Simulation summary

compound, symmetry, case, method, result
Sr2ScTaO6, P4/mmm, on the lattice of Ba2ScTaO6, ωB97X, calculated band gap 9.63 eV
Cs2KPdCl5F, Cm, -, DFT-PBEsol, calculated band gap 0.00 eV
Ga3Al2As4Sb, No. 160, lattice fixed to that of Ga3Al2P4Sb, DFT-r2SCAN, lowest optical phonon frequency at Γ (imaginary shown as negative) 36.73 cm-1
TiGaTa2C4, No. 10, -, DFT-PBEsol, room-temperature resistivity 24.6 μΩ cm